Al3W2 (I4/mmm, no. 139) / DFT (PBEsol) / V/N 15.2 Å³/atom